Formula, Symmetry, System, Method, Remark, Result
amorphous InGaZnO4 of low density (4.75 g/cm³), -, "O atom (neighbours Ga at 2.01 Å (which has 4 O), Zn at 2.05 Å (4 O), Zn at 2.06 Å (4 O), In at 2.23 Å (6 O); 2.28 Å from the defect) at an O vacancy (charge +2; the missing O was bonded to 2 Ga and 2 Zn; nearest metals Ga at 1.7 Å, Zn at 2.1 Å, Ga at 2.5 Å, Zn at 2.7 Å and Ga at 3.1 Å)", DFT-r2SCAN, "such values missed their lab check; a learned potential made the glass; includes a lasting rearrangement of the glass; the sign means little, as η is near 1", ¹⁷O C_Q 3.99 MHz; EFG tensor asymmetry 0.88
Mo(110) (clean surface), -, "C atom (bonded to H, 2 C and Hf, and to Mo of the surface) of intact adsorbed HfCp(NMe2)3, coverage 0.89 × 10¹⁴ cm⁻²", r²SCAN on r²SCAN+rVV10 geometries, "partly dissociated, with a bond stretched by over 18%", "Bader charge on C in the ground state -0.33 e; C Bader charge (core-hole state, incl. hole charge) -1.21 e; ΔN_Bader of the adsorbate (core-hole state minus ground state, overestimates charge transfer) 0.90"
amorphous 4:1:1 indium-gallium-zinc oxide, -, "In atom (bonded to 5 O at 2.06 to 2.47 Å), quenched structure 6, no defects", r²SCAN with semicore states, "such values missed their lab check, which had only other elements; a learned potential made the glass", indium-115 quadrupolar coupling C_Q -215 MHz
wurtzite aluminum nitride, -, "Ru_Al, 1 × 10^20 defects per cm^3, each with charge -2 and 3 unpaired electrons, no scattering by free carriers, mean over crystal directions", HSE06 (partly with r²SCAN force constants) + T-matrix and Boltzmann transport, the same calculation in r2SCAN missed its lab check on dopants that give free carriers; leaves out scattering by the defect's spin or reorientation, κ_lat at 300 K with the defects modeled as pure mass disorder 152 W/m-K
α-Ga2O3 (R-3c) with Sb on 6.25% of the Ga sites (2.6×10²¹ cm⁻³), -, "periodic array of neutral dopants, at the undoped r2SCAN lattice, no spin-orbit coupling", LAK on r²SCAN geometries, not checked against measurements, mean energy of the Sb p level in the conduction band relative to the VBM 6.88 eV; bottom of the Sb p level in the conduction band (above the valence band edge) 6.40 eV; top of the Sb p level in the conduction band above the valence band edge 7.16 eV; occupancy of the Sb-derived p level in the CB 0.0 %; share on Sb of the Sb p level in the conduction band 39 %
"Au/Zn(0001) (single adatom, B step, triangular microfacet)", -, -, transition-state theory on RPBE with r²SCAN+rVV10's prefactor, "the same calculation in r2SCAN+rVV10 missed its lab check on barriers; the adatom is metastable, as it's lower once it enters or rearranges the surface; only a scale, as the barrier is under 3 kT", terrace hopping rate per path at 25 °C 7.5e+10 s⁻¹; terrace hopping rate per path at 100 °C 1.3e+11 s⁻¹; terrace hopping rate per path at 250 °C 2.5e+11 s⁻¹; terrace hopping rate per path at 400 °C 3.7e+11 s⁻¹
ZnMgO₂, Pmc2₁, "Nᵢ, atomically ordered alloy", DFT-HSE06, a lower state may be missing; the host's gap may be too narrow; this method missed its lab check, transition level ε(3+/1+) measured from the VBM 0.77 eV; transition level ε(3+/1+) measured down from the CBM 3.09 eV; transition level ε(1+/0) measured from the VBM 2.39 eV; donor ionization energy (1+/0) 1.48 eV; acceptor ionization energy (0/1-) 3.59 eV; transition level ε(0/1-) measured down from the CBM 0.28 eV
β-Ga₂O₃ (010) surface without adsorbates, -, "C atom (bonded to H and 2 C; one of 4 alike) of intact adsorbed HfCp(NMe2)3, coverage 0.73 × 10¹⁴ cm⁻²", r²SCAN ΔSCF on r²SCAN+rVV10 geometries, "not checked against measurements; the surface is metastable, as it has a lower form; partly dissociated, with a bond stretched by over 18%; a bond of the surface opens", "C 1s XPS chemical shift vs. C bonded to H, 2 C and Hf in the free HfCp(NMe2)3 molecule -0.64 eV; initial-state part of the C 1s shift (relative to C bonded to H, 2 C and Hf in gaseous HfCp(NMe2)3) 0.15 eV; screening contribution to the C 1s CLS vs. C bonded to H, 2 C and Hf in gas-phase CpHf(NMe2)3 -0.79 eV"
monoclinic hafnium oxide, P2₁/c, "v_O-N_O associate, at O sites with 3 Hf neighbors (average 2.08 Å) and 3 Hf neighbors (average 2.08 Å), spin moment 1 μB in the +2 charge state and 0 μB in the +1 charge state, with the +1 charge state in a metastable structure", DFT-r2SCAN, one charge is never the lowest (negative U); this method missed its lab check, transition level ε(2+/1+) measured from the VBM 1.13 eV; transition level ε(2+/1+) measured down from the CBM 3.45 eV
(-111)-oriented monoclinic ZrO₂ after surface hydroxylation (4.5 × 10¹⁴ OH/cm² in bridging sites), -, "surface Zr atom (bonded to 6 O, and to N of the adsorbate; 1.4 Å below the adsorbate-free surface's top heavy atom; one of 2 alike) beside intact adsorbed Zr(NEtMe)4, coverage 0.75 × 10¹⁴ cm⁻²", PBEsol ΔSCF on r²SCAN+rVV10 geometries, "its lab check passed, but had no case like this; a bond of the surface opens; less sure for a transition metal in a compound", Zr 3d5/2 binding energy shift relative to the substrate peak -0.09 eV
a shorted capacitor of polar (Pca21) HfO2 (001) between W(110) electrodes, -, "8 cation planes thick, bcc W strained to fit the film, abrupt single-domain model, polarization counted from cubic fluorite, with 1/2 O removed for each outermost cation at its top interface, polarized away from the top interface, at the interface that the polarization points toward", r²SCAN+rVV10, not checked against measurements, d(outermost film cations–first electrode plane) 2.55 Å; first-layer buckling of the electrode 0.35 Å; Q_Bader/A of the electrode's nearer half -0.21 e/nm²; average net charge on the film's outermost oxygen atoms from Bader analysis -1.25 e; height of the film's outermost O atom relative to its last cation plane 0.86 Å
Si(110) surface with all other sites capped by H, -, "band of the Si-H stretch of SiH bonded to three Si (the lower in wavenumber of 2 such; one mode per cell) at the reacting site after the step SiH3CH3(g) → SiH3* + CH3* (at two bonded surface atoms (bare Si and bare Si)), supercell cross-section 1.3 nm²", r²SCAN+rVV10, not checked against measurements; the product may have lower forms, out-of-plane IR intensity per cell 7.0 km/mol
C-type yttrium oxide, -, "Si_Y-N_O associate, charge +1, C1 symmetry, local vibrational mode: the 3rd highest of 5, shared by the defect's Si and N", PBEsol at r²SCAN's lattice, "its lab check passed, but had no case like this", harmonic vibrational wavenumber 719 cm-1
clean Ge(100)-p(2×2) with buckled dimers, -, "Si atom (bonded to H and 3 N) of intact adsorbed SiH(NMe2)3, coverage 0.78 × 10¹⁴ cm⁻²", r²SCAN+rVV10, -, Si–H bond length 1.47 Å; d_min(Si–N) 1.70 Å; largest bond length d(Si–N) 1.81 Å; perpendicular height above the outermost heavy atom of the adsorbate-free substrate 2.0 Å
β-Si₃N₄(0001) surface terminated with 6.0 NH₂ and 6.0 NH per nm², -, "band of the symmetric Si-N stretch of NH bonded to two Si (mixed with the symmetric Si-C stretch of CH3 bonded to Si; rock of CH3 bonded to Si; one mode per cell) at the reacting site after the step N-H* + SiMe2(NMe2)2 → N-SiMe2(NMe2)* + HNMe2, supercell cross-section 1.5 nm²", rev-vdW-DF2, "such values missed their lab check in r2SCAN+rVV10; the product may have lower forms; less sure, as it couples to atoms that were held", ω_harm 687 cm-1
alpha-alumina, -, "Se_O, charge +1, spin 1/2, about C2 symmetry, nucleus: Al with 5 O at 1.76 to 2.12 Å and 1 Se at 2.33 Å, 2.33 Å from the atom with the most spin, mean of 2 alike", DFT-HSE06, this charge is never the stable one; the isotropic part lacks core polarization, a_iso(²⁷Al) 9.63 MHz; ²⁷Al anisotropic hyperfine constant b (A∥ = a + 2b) 3.48 MHz